Calculated properties

Sc8AlIn3Se4 (space group R-3m) was studied in SevenNet-l3i5 (machine-learned potential), where its formation energy per atom equals -1.0 eV per atom.
Within rev-vdW-DF2, a neutral Se vacancy (next to 3 Ge and 3 Sn) in Sn3Ge5Se2Te6 (space group Cm) (48-atom cell, from the pure elements) (remark: doubtful: it includes the strain energy of another functional's geometry) is found to have an energy of formation of 2.6 eV.
Within r2SCAN+rVV10, Hf2ZrS2Se4 (space group P3m1) is found to have a lattice constant a of 3.727 angstrom and a c-axis length of 18.27 angstrom.
Zr6RuSi2 (space group P-62m) was studied in DFT-LDA, where its density of states N(E) averaged over approximately EF ± 0.4 eV equals 0.949 states/eV per atom.
A Sb substitutional on Ge (Sb_{Ge}) in Ni5SnGe (space group P4/mmm) (1 in every 4 substituted) was studied in hybrid DFT (HSE06), where its energy of substitution equals 0.5 eV.
AuCu3 (space group P6_3/mmc) was studied in hybrid DFT (HSE06), where its density of states N(E) averaged over approximately EF ± 0.4 eV equals 0.254 states/eV per atom.
Ba2CdSb2 (space group Cmc21) was studied in DFT-LDA, where its directional harmonic mean hole mass ⟨1/mh*⟩⁻¹ equals 0.178 m₀.
Mn2IrPtSn2 (space group P-4m2) was studied in PET-OMat-S (machine-learned potential), where its θD from the mean sound velocity equals 188.1 K.
Within SevenNet-l3i5 (machine-learned potential), Ta5Cr (space group Cmmm) (remark: without LO-TO splitting) is found to have a highest optical phonon frequency at Γ of 249 1/cm.
Within DFT (r2SCAN), rock-salt strontium sulfide(001) (space group Fm-3m) (9.0 Å slab) is found to have a valence band maximum below the vacuum level of 4.7 eV.
A neutral Sr vacancy (site 2 of 2) in NaSr2LaS4 (space group P2/m) (32-atom cell) was studied in DFT (PBEsol), where its cell spin magnetic moment equals 1.99 μB and its maximum site-projected spin moment equals 0.331 μB.
Within DFT (PBEsol), Mg4CdHg5Te10 (space group C2) is found to have a calculated E_gap of 0.4 eV.
Fe2Ir3 (space group R-3m) was studied in DFT (r2SCAN), where its density of states N(E) averaged over approximately EF ± 0.2 eV equals 0.905 states/eV per atom, its spin polarization near EF equals -20.14 % and its maximum site-projected spin moment equals 3.078 μB.
Within BLYP, the (110) surface of NbRuNiAl (space group F-43m) (8.6 Å film) (remark: doubtful: it includes the strain energy of another functional's geometry) is found to have a surface energy γ of 1.4 J/m².
Mg2In3 (space group R-3m) was studied in r2SCAN+rVV10, where its mean atomic volume equals 23 Å^3/atom.
A neutral missing Se atom (V_{Se}) in MgCd3SeTe3 (space group Amm2) (supercell size: 32 atoms) was studied in DFT (PBEsol), where its calculated widest DOS gap near the Fermi level EF equals 1.065 eV and its calculated HOMO-LUMO gap equals 1.065 eV.
A Ti substitutional on Y (Ti_{Y}) (next to 12 Si) in Y2PtSi3 (space group P6/mmm) (1 in every 8 substituted) was studied in DFT (r2SCAN) (remark: doubtful), where its energy of substitution equals 2.3 eV.
Hf2Zr2CoRuSi4 (space group Cm) was studied in hybrid DFT (HSE06), where its density of states N(E) averaged over approximately EF ± 0.4 eV equals 0.399 states/eV per atom.
Within DFT (r2SCAN), Bi substituting for Ni in NiWO4 (space group P2/c) (1 in 4) (remark: not the ground state) is found to have an energy of substitution of 1.9 eV.
A Sc substitutional on Pt (Sc_{Pt}) in Cu3Au-type TiPt3 (1 in every 24 substituted) was studied in hybrid DFT (HSE06), where its density of states N(E) averaged over approximately EF ± 0.4 eV equals 0.435 states/eV per atom.
Within DFT (r2SCAN), the (110) surface of FePt4Ni4 (space group I4/mmm) (11.1 Å film) is found to have a surface energy γ of 2.0 J/m².
Within DFT (r2SCAN), TiAlV2C4 (space group C2/m) is found to have a mean atomic volume of 9 Å^3/atom.
Within HSEsol, Cu5AgO2 (space group Cm) (remark: doubtful: it includes the strain energy of another functional's geometry) is found to have a ΔH_mix relative to Ag3O (P-31m) and Cu3O (P-31m) of 40.51 meV/atom.
A Pt substitutional on Au (Pt_{Au}) in L11 AuCu (1 in every 16 substituted) was studied in MACE-MPA-0 (machine-learned potential), where its energy of substitution equals -0.3 eV.